formula, space group, case, method, remark, result
orthorhombic MgZnSnO₄, "Pmma, No. 51", -, MACE-MPA-0 (machine-learned potential), -, formation energy -2.0 eV atom⁻¹
ScGe₂SbS₅, -, "two-dimensional structure, uniaxially strained by +1% along a shortest lattice vector", HSE06, doubtful, ionization energy 6.8 eV
orthorhombic MnFe₂Pt, "Pmm2, No. 25", -, PBE, -, volume 13 Å^3/atom
tetragonal CoNi₃Ge₂Si₂, "P4mm, No. 99", "ε_[001] = +1.6%, uniaxial", SevenNet-0 (machine-learned potential), -, "strain energy 2.333 meV atom⁻¹; σ (uniaxial, tension positive) 3.625 GPa"